Computed values

Crystal & Space group & System & Functional & Surface energy [J/m²] \\
\hline
GeSiCSn & P3m1 & (112̄0) face, slab thickness = 3.7 Å & SevenNet-0 (machine-learned potential) & 0.7 \\